Calculated properties

Within r2SCAN, the (111) surface of FeSi-type RuSi in P213 (remark: may be polar) is found to have a surface energy γ of 2.47 J/m^2.
Within r²SCAN+U, a (22$\bar{1}$)-oriented surface of monoclinic Y$_{15}$ScMo$_{16}$O$_{48}$ in Cm, no. 8 is found to have a surface energy γ of 1.61 J/m^2.
Within r²SCAN+rVV10, a (210)-oriented surface of tetragonal Hf$_{3}$Si in P4$_{2}$/n, no. 86 is found to have a surface energy γ of 2.40 J/m^2.
Within r2SCAN, a (211)-oriented surface of cubic polonium dioxide in Fm$\bar{3}$m, no. 225 (remark: perhaps lowered by a distortion) is found to have a surface energy γ of 0.60 J/m^2.
Within r2SCAN, a (001)-oriented surface of tetragonal KMgAs in P4/nmm, no. 129 is found to have a surface energy γ of 0.17 J/m^2.
The (0001) surface of HgPb4 in R-3m was studied in r2SCAN, where its surface energy γ equals 0.25 J/m^2.
A (30$\bar{3}$1)-oriented surface of hexagonal SrCo$_{2}$Al$_{9}$ in P6/mmm, no. 191 (no spin) was studied in r2SCAN, where its surface energy γ equals 1.47 J/m^2.
Within r2SCAN, the (10-1) surface of Ti5NbC3 in C2/m is found to have a surface energy γ of 2.71 J/m^2.
The (001) surface of Sr2HfO4 in P42/ncm was studied in r2SCAN, where its surface energy γ equals 0.87 J/m^2.
Within r2SCAN, a (212)-oriented surface of triclinic Fe$_{2}$Al$_{13}$ in P$\bar{1}$, no. 2 is found to have a surface energy γ of 1.03 J/m^2.
The (101) surface of Ag3PS4 in Pmn21 was studied in r2SCAN, where its surface energy γ equals 0.29 J/m^2.
Within r²SCAN+rVV10, a (210)-oriented surface of cubic CuTeSe in P2$_{1}$3, no. 198 is found to have a surface energy γ of 0.49 J/m^2.
A (112)-oriented surface of tetragonal TiPd$_{5}$Ge in P4/mmm, no. 123 was studied in r2SCAN, where its surface energy γ equals 1.52 J/m^2.
The (02-21) surface of Ga3VO7 in R3m was studied in r2SCAN (remark: may be polar), where its surface energy γ equals 1.21 J/m^2.
Within r²SCAN+rVV10, a (10$\bar{1}$0)-oriented surface of hexagonal Ba$_{3}$N in P6$_{3}$/mcm, no. 193 is found to have a surface energy γ of 0.27 J/m^2.
Within r²SCAN+rVV10, a (111)-oriented surface of orthorhombic trinickel boride in Pnma, no. 62 (no spin) is found to have a surface energy γ of 2.94 J/m^2.
A (023)-oriented surface of orthorhombic TiV$_{2}$C in Cmcm, no. 63 was studied in r2SCAN, where its surface energy γ equals 2.76 J/m^2.
Within r2SCAN, a (001)-oriented surface of orthorhombic Ca$_{23}$MgTi$_{4}$O$_{32}$ in Cmmm, no. 65 is found to have a surface energy γ of 0.73 J/m^2.
A (100)-oriented surface of tetragonal MgCd$_{4}$S$_{5}$ in I$\bar{4}$m2, no. 119 was studied in r²SCAN+rVV10, where its surface energy γ equals 0.62 J/m^2.
Within r²SCAN+rVV10, a (010)-oriented surface of orthorhombic Ag$_{8}$CrSn$_{3}$Te$_{4}$S$_{8}$ in Fmm2, no. 42 is found to have a surface energy γ of 0.40 J/m^2.
Within r2SCAN, the (1-10) surface of Be8Cd8Sn16AsP31 in P1 is found to have a surface energy γ of 0.83 J/m^2.
Within r2SCAN, a (20$\bar{2}$1)-oriented surface of hexagonal BaMg$_{2}$Au$_{3}$ in P6/mmm, no. 191 is found to have a surface energy γ of 0.66 J/m^2.
Within r2SCAN, a (010)-oriented surface of monoclinic NaYMgWO$_{6}$ in Pc, no. 7 is found to have a surface energy γ of 1.18 J/m^2.
The (10-1) surface of Zr5TaC6 in C2/m was studied in r2SCAN, where its surface energy γ equals 1.65 J/m^2.